Task: estimate the DFT (r2SCAN) result for Al4 Co1 Fe3 (P4/mmm, no. 123).
Answer: bulk modulus 145 GPa

Task: estimate the DFT (r2SCAN) result for a (110)-oriented Al3 Cu26 Pt1 Sc6 surface (P-4m2, no. 115).
Answer: surface energy 1.79 J/m2

Q: What does DFT (r2SCAN) give for Be1 O9 Si4 (Ccc2, no. 37)?
A: The density is 2.52 g/cm³ and the cohesive energy is 6.42 eV/atom.

Q: What does DFT (r2SCAN) give for Bi6 C20 In8 Pb6 Sn1 Ti8 Zr28 (Cm, no. 8) (spin-unpolarized)?
A: The density is 7.68 g/cm³, the cohesive energy is 5.97 eV/atom and the states at Fermi level is 0.289 per eV per atom.

Task: estimate the RPBE result for a (111)-oriented Co1 Pd1 Pt2 surface (P4/mmm, no. 123) (remark: on (111), next to Co, Pd and Pt).
Answer: energy of O2's fragments side by side in RPBE -2.45 eV

Q: What does DFT (r2SCAN) give for Ba1 Fe2 Sb2 Sc4 (P4/mmm, no. 123)?
A: The energy of formation is -0.58 eV/atom.

Q: What does DFT (r2SCAN) give for Na2 Sn1 Te4 Zr1 (P2/c, no. 13)?
A: The electronic permittivity by r2SCAN is 12.10.

Q: What does DFT (r2SCAN) give for the (112) surface of Hf6MnOs5 (Immm) (no spin)?
A: The surface energy is 2.99 J/m2.

Q: What does r²SCAN+rVV10 give for Cs4 Te5 Zn1 (C2/c, no. 15)?
A: The energy of formation is -0.98 eV/atom.

Task: estimate the DFT (r2SCAN) result for K6 O9 W2 (Fm-3m, no. 225).
Answer: density 2.89 g/cm³, energy above competing phases 126 meV/atom and cohesive energy 4.84 eV/atom

Q: What does DFT (r2SCAN) give for α-molybdenum ditelluride?
A: The electronic permittivity by r2SCAN is 15.45.
As measured, it has an electronic permittivity of 8.4 (2H, along c, from reflectance at 1.6 um, at liquid-nitrogen temperature).

Q: What does DFT (r2SCAN) give for Rb2TcO4 (I4/mmm)?
A: The bulk modulus is 63 GPa.

Task: estimate the r²SCAN+rVV10 result for Ba3 P3 Sn1 (P21/c, no. 14).
Answer: energy of formation -1.12 eV/atom

Q: What does r²SCAN+U give for the (100) surface of WO3 (Fd-3m) (on: cation)?
A: The adsorption energy of NH3 on a metal or metalloid ion is -1.87 eV.

Task: estimate the DFT (r2SCAN) result for Bi1 Sn1 Ta8 W11 (P4mm, no. 99).
Answer: net moment 0.00 μB/atom

Task: estimate the DFT (r2SCAN) result for a (221)-oriented Ta2 Ti1 surface (P42/mnm, no. 136).
Answer: surface energy 2.49 J/m2

Task: estimate the r²SCAN+rVV10 result for anti-ThCr2Si2-type Gd2BiO2.
Answer: largest atomic moment 6.84 μB, magnetisation 0.00 T, size of the spin polarisation at Fermi level 0.00 % and lead of parallel spins over the best other order -9 meV per magnetic atom

Q: What does DFT (r2SCAN) give for C3 Ga2 N6 (R-3c, no. 167)?
A: The net moment is 0.00 μB/atom.

Task: estimate the hybrid DFT (HSE06) result for Hg1 O36 Pb12 Zr11 (P1, no. 1).
Answer: calculated band gap with spin-orbit coupling 1.50 eV, density 8.10 g/cm³ and energy above competing phases 101 meV/atom

Q: What does HSE06 (on a learned potential's structures, which DFT didn't relax again where its forces were small, with any size correction from that potential's own relaxations, and in HSE06's lattice) give for Ba2 Ca1 O9 Ti3 (P3m1, no. 156) (ion: H, by: interstitial, directions: 3)?
A: The migration barrier for interstitial H in all three directions, by HSE06 is 0.77 eV.

Task: estimate the r²SCAN+rVV10 result for In3 P4 Tl1 (I-42m, no. 121).
Answer: energy of formation -0.22 eV/atom

Q: What does DFT (r2SCAN) give for copper selenophosphate (Pmn21, no. 31)?
A: The density is 5.47 g/cm³, the energy above competing phases is -18 meV/atom and the cohesive energy is 3.35 eV/atom.

Q: What does DFT (r2SCAN) give for Mg4TiO5 (I4/mmm)?
A: The net moment is 0.00 μB/atom.

Q: What does r²SCAN+rVV10 give for ordered Hg0.5Zn0.5O (R-3m, no. 166)?
A: The energy of formation is -1.01 eV/atom.